compound	case	functional	remark	result
initially clean α-MoO₃(010) after 1:2 replacement of oxygen by fluorine (10.8 O nm⁻² replaced)	reaction O(surface) + 2 HF(g) → 2 F(surface) + H2O(g), A = 1.29 nm² per surface cell	RPBE//r²SCAN+rVV10	not checked against measurements; a rebuilt layer, which a real surface needn't reach; the slab may be too thin	avg. reaction energy, zero to current coverage -0.47 eV; mean energy change of the reaction on going from 7.0 nm⁻² to this coverage -0.19 eV
Si(111):H (one H atop each top-layer Si atom) at an added H coverage of 10.4 per nm²	reaction 1/2 H2(g) → H(surface), A = 1.15 nm² per surface cell	HSE06//r²SCAN+rVV10	r2SCAN+rVV10 missed its lab check on metals; a rebuilt layer, which a real surface needn't reach	avg. reaction energy, zero to current coverage 0.07 eV; mean energy change of the reaction on going from 6.9 nm⁻² to this coverage -0.07 eV